crystal, symmetry, case, method, r2SCAN superconducting transition temperature at a doping of 0.05 electrons per atom [K], "superconducting critical temperature Tc at an electron doping of 0.05 per atom (anisotropic theory, r2SCAN) [K]", "λ (r2SCAN, electron doping of 0.05 e/atom)", "ω_log (r2SCAN, electron doping of 0.05 e/atom) [meV]"
Sn3GeO8, Immm, "carriers: electrons, per-atom: 0.05", r2SCAN, 0.0, 0.0, 0.22, 50.1